With LAK on r²SCAN geometries, we obtain for an H atom (neighbours Ga at 1.61 Å (which has 3 O), In at 2.21 Å (5 O); nearest O at 2.68 and 2.79 Å) at interstitial H (charge -1; as H on metal; nearest metals Ga at 1.6 Å, In at 2.2 Å, Zn at 3.5 Å, Zn at 3.8 Å and In at 4.0 Å) in amorphous InGaZnO4 with a low mass density of 4.75 g cm⁻³ (remark: such values missed their lab check, which had only other elements; a learned potential made the glass; usually not the lowest form at this charge) a C_Q(²H) of 0.062 MHz and an EFG asymmetry parameter η of 0.36.